Calculated properties

[r²SCAN] MnThSi (Pnma): computed bandgap energy = 0.0 eV
[DD-RSH-CAM with spin-orbit coupling] Zn2SiS4 (I-4): computed bandgap energy = 4.5 eV
[HSE] CaHf(PO4)2 (C2/m): computed bandgap energy = 6.2 eV
[r²SCAN] titanium(IV) phosphide (R-3m): computed bandgap energy = 0.0 eV
[r²SCAN+rVV10] GaLa2O2Cl (Cmcm): computed bandgap energy = 0.0 eV
[HSE] PaAlPb2O6 (R3): computed bandgap energy = 3.4 eV
[r²SCAN] Ga2AgYb (Pnma): computed bandgap energy = 0.0 eV
[G0W0 with spin-orbit coupling] Ca2HfZrO6 (R3): computed bandgap energy = 6.8 eV
[HSE] Ac2Te3O12 (C2/c): computed bandgap energy = 4.2 eV
[GW (G0W0@r²SCAN)] Al2MgTe4 (I-4), start: r²SCAN: computed bandgap energy = 3.5 eV
[r²SCANh] Sn8PdSrBa6O24 (Amm2): computed bandgap energy = 2.1 eV
[r²SCAN] NiPrSiN (P4/nmm) (remark: 4f levels left out): computed bandgap energy = 0.0 eV
[r²SCAN] ScAgSCl2 (P21/m): computed bandgap energy = 2.1 eV
[HSE] orthorhombic zinc silicon nitride (Pna21): computed bandgap energy = 4.8 eV
[r²SCAN] Zr16Li31N31 (Cm): computed bandgap energy = 0.9 eV
[r²SCAN+U] GeV2MoO10 (P4/n): computed bandgap energy = 1.6 eV
[DD-r²SCANH with spin-orbit coupling] Al2InSb3 (Cmc21): computed bandgap energy = 1.3 eV
[HSE] La5YSc4Al5SiO23N (P1): computed bandgap energy = 4.0 eV
[HSE] Zn3Cd10Mg14Se26 (R3m): computed bandgap energy = 2.1 eV
[r²SCAN+rVV10] ReCu2Br6 (P21/c): computed bandgap energy = 0.8 eV
[HSE] CdMnSiO5 (C2/c): computed bandgap energy = 3.2 eV
[HSE] MnLi14O8H (Cm): computed bandgap energy = 3.7 eV
[HSE] Sr8ON4 (F-43m): computed bandgap energy = 0.8 eV
[r²SCAN] TcC in the tungsten carbide structure: computed bandgap energy = 0.0 eV